Calculated properties

With HSE, we obtain for an iron-for-lanthanum substitution (Fe_La) in hexagonal La2O3 (charge +2, spin 7/2, about Cs symmetry, nucleus: La with 8 O at 2.35 to 2.85 Å, 4.2 Å from the atom with the most spin) (remark: hardly checked against measurements for such a metal; the isotropic part lacks core polarization) a smallest-magnitude principal value of the ¹³⁹La hyperfine tensor of -3.25 MHz, a principal ¹³⁹La hyperfine coupling of second-largest magnitude of -3.45 MHz and a largest-magnitude principal value of the ¹³⁹La hyperfine tensor of -3.69 MHz.